Calculated properties

Formula  Space group  System  Theory  Result
L12 FeNi3  Pm-3m  j: 0.3, double counting: fixed, bands: r2scan, kelvin: 600  r2SCAN+DMFT at 600 K with J = 0.3 eV and a fixed double counting  sensitivity of the electrical resistivity to a factor-of-ten decrease in the assumed scattering rate 51 %
Nd₅Co₂₁B₄  P6/mmm  -  r2SCAN+DMFT at 600 K with a fixed double counting  sensitivity of the electrical resistivity to a factor-of-ten decrease in the assumed scattering rate 25 %; electronic contribution to the thermal conductivity of the paramagnetic phase at 600 K (DMFT) 15.7 W/mK
CaMn₄Al₈  I4/mmm  -  r2SCAN+DMFT at 600 K with a fixed double counting  sensitivity of the electrical resistivity to a factor-of-ten decrease in the assumed scattering rate 14 %; electronic contribution to the thermal conductivity of the paramagnetic phase at 600 K (DMFT) 11.8 W/mK
HfFeGe  P-62m  -  r2SCAN+DMFT at 600 K with a fixed double counting  sensitivity of the electrical resistivity to a factor-of-ten decrease in the assumed scattering rate 43 %; electronic contribution to the thermal conductivity of the paramagnetic phase at 600 K (DMFT) 7.0 W/mK
tricobalt nitride  P6₃22  -  r2SCAN+DMFT at 600 K with a fixed double counting  sensitivity of the electrical resistivity to a factor-of-ten decrease in the assumed scattering rate 38 %; DMFT power factor in the paramagnetic state at 600 K 0.0 μW/(cm K²); electronic contribution to the thermal conductivity of the paramagnetic phase at 600 K (DMFT) 18.7 W/mK
Mn₃Co₃Ga₂  Pmmm  -  r2SCAN+DMFT at 600 K with a fixed double counting  sensitivity of the electrical resistivity to a factor-of-ten decrease in the assumed scattering rate 8 %; DMFT power factor in the paramagnetic state at 600 K 0.4 μW/(cm K²); electronic contribution to the thermal conductivity of the paramagnetic phase at 600 K (DMFT) 11.4 W/mK
Fe8In2Si  C2/m  -  r2SCAN+DMFT at 600 K with a fixed double counting  sensitivity of the electrical resistivity to a factor-of-ten decrease in the assumed scattering rate 3 %; electronic contribution to the thermal conductivity of the paramagnetic phase at 600 K (DMFT) 9.9 W/mK
ErFe₄Ge₂  Pnnm  -  r2SCAN+DMFT at 600 K with a fixed double counting  sensitivity of the electrical resistivity to a factor-of-ten decrease in the assumed scattering rate 1 %; electronic contribution to the thermal conductivity of the paramagnetic phase at 600 K (DMFT) 8.1 W/mK